compound & symmetry & functional & result \\
\hline
Cs2NaGdF6 & Fm-3m & DFT (r2SCAN) & conduction-band density-of-states effective mass 33 m0; effective density of states in the conduction band at 300 K 4.9e+21 cm⁻³; energy separation to the next conduction band of the same spin 0.14 eV; spin splitting between the conduction band edges 0.86 eV; hole effective mass 22 m0; hole DOS mass mdh 21 m0 \\
Na2UNp2S6 & C2/m & r2SCAN+rVV10 & shortest U–S distance 2.73 Å; shortest Np–S distance 2.79 Å; shortest Na–S distance 2.91 Å \\
RbNaIrBr6 & P312 & r2SCAN+rVV10 & shortest Ir–Br distance 2.48 Å; shortest Na–Br distance 2.90 Å; shortest Rb–Br distance 3.35 Å \\
monoclinic CuInW2O8 & C2/c & DFT (r2SCAN) & ΔE(VB1–VB2) 0.04 eV \\
monoclinic Rb2Ba3Br8 & C2/m & r2SCAN+rVV10 & ΔE(VB1–VB2) 0.00 eV \\
monoclinic Cr5Te2Se6 & C2/m & DFT (r2SCAN) & average Cr Bader charge 1.17 e; average Te Bader charge -0.43 e; average Se Bader charge -0.83 e \\
triclinic C13H9BrO & P-1 & r2SCAN+rVV10 & electron mass 19° off the ab-plane normal 12 m0; electron effective mass along an axis tilted 26 degrees from [110] 28 m0 \\
tetragonal DyZrSb & I4/mmm & r2SCAN+rVV10 & Dy 5d projected DOS at the Fermi level (states/eV per Dy atom) 1.12; Zr 4d projected DOS at the Fermi level (states/eV per Zr atom) 1.10; Sb 5s projected DOS at the Fermi level (states/eV per Sb atom) 0.012; Sb 5p projected DOS at the Fermi level (states/eV per Sb atom) 0.097 \\
trigonal BaRh2O6 & P-31m & DFT (r2SCAN) & Ba 5p orbital occupancy per atom 5.9; normalized first moment of the occupied Ba 5p projected density of states about EF -11.28 eV; Rh 4d orbital occupancy per atom 6.7; normalized first moment of the occupied Rh 4d projected density of states about EF -4.19 eV; O 2p orbital occupancy per atom 4.8; normalized first moment of the occupied O 2p projected density of states about EF -3.50 eV \\
tetragonal La2Rh4AuGe3 & P-4m2 & DFT (r2SCAN) & zz component of the La electric-field-gradient tensor in its principal axis system 4.44 ×10²¹ V/m²; lanthanum electric field gradient (EFG) asymmetry parameter 0.40; magnitude of the La quadrupole coupling constant 22.1 MHz; position of the highest-frequency peak in the lanthanum NQR spectrum 4.66 MHz \\
tetragonal AgAu7Ga2Sn2 & I4/mmm & DFT (r2SCAN) & average Ag Bader charge 0.27 e; average Au Bader charge -0.44 e; average Ga Bader charge 0.69 e; average Sn Bader charge 0.71 e \\
cubic Y2RhCu & Fm-3m & DFT (r2SCAN) & L* 70; a* 2; b* 0.00; metric chroma C*ab 2 \\